DFT results

* CuOCp adsorbed on Cu(111): rev-vdW-DF2 shortest bond from adsorbate Cu to surface Cu 2.44 Å, minimum adsorbate–surface O–Cu distance 1.99 Å, maximum C-C bond length within the adsorbate 1.45 Å, r(Cu–C) within the adsorbate 1.97 Å, r(Cu–O) within the adsorbate 1.85 Å
* CuCl adsorbed on Al-terminated θ-CuAl2(001) precovered with 3.4 CH3CH(CH2)CH3 per nm², 1.46 nm² cell: rev-vdW-DF2 (remark: the surface itself rearranges) shortest bond from adsorbate Cu to surface Cu 2.38 Å, minimum adsorbate–surface Cu–Al distance 2.42 Å, minimum adsorbate–surface Cl–Al distance 2.42 Å, r(Cu–Cl) within the adsorbate 2.27 Å